[r2SCAN on r2SCAN+rVV10 geometries] hydroxylated m-HfO2(-111) with terminal and bridging OH coverages of 2.3 and 2.3 nm⁻², surface O atom (bonded to 3 Hf, and to Hf of the adsorbate; 1.5 Å below the adsorbate-free surface's top heavy atom) beside the adsorbed product of the step O-H* + HfCl4 → O-HfCl3* + HCl, coverage 0.76 per nm² (remark: the product may have lower forms): ground-state Bader charge of O = -1.33 e, Q_Bader of O (final state, incl. core-hole charge) = -0.82 e
[r2SCAN on r2SCAN+rVV10 geometries] hydroxylated wurtzite ZnO(10-10), with 3.0 terminal OH, 3.0 bridging OH and 3.0 H2O per nm², surface O atom (bonded to H and Zn; accepting 2 H bonds from O; level with the surface's top heavy atom; one of 4 alike): ground-state Bader charge of O = -1.30 e, Q_Bader of O (final state, incl. core-hole charge) = -0.79 e
[r2SCAN on r2SCAN+rVV10 geometries] amorphous Al2O3 surface at a coverage of 7.2 F atoms per nm², surface O atom (bonded to 2 Al, and to Hf of the adsorbate; 1.7 Å below the adsorbate-free surface's top heavy atom) beside reacted HfCl4 (split into Cl3Hf (on F and O) and Cl (on Al)), coverage 0.90 per nm² (remark: one small patch, and a learned potential made the glass; the surface is metastable, as it has a lower form; other products may be lower): ground-state Bader charge of O = -1.57 e, Q_Bader of O (final state, incl. core-hole charge) = -0.89 e
[r2SCAN on r2SCAN+rVV10 geometries] OH-terminated α-cristobalite SiO2(101) bearing 4.9 single Si–OH groups per square nanometer, surface O atom (bonded to Si, and to Si of the adsorbate; level with the adsorbate-free surface's top heavy atom) beside the adsorbed product of the step O-H* + SiH(NMe2)3 → O-SiH(NMe2)2* + HNMe2, coverage 0.61 per nm² (remark: the product may have lower forms): ground-state Bader charge of O = -1.63 e, Q_Bader of O (final state, incl. core-hole charge) = -0.91 e
[r2SCAN] InGaZnO4 in P2/m, Li on Zn's site next to Mg on Zn's site, Ga and Zn ordered in rows, charge -1, atom: O with 2 Ga at 1.87 Å, 1 Li at 2.03 Å and 1 Mg at 2.15 Å, 2.0 Å from the defect: ground-state Bader charge of O = -1.37 e, Δq_Bader(O) relative to the pristine bulk = -0.07 e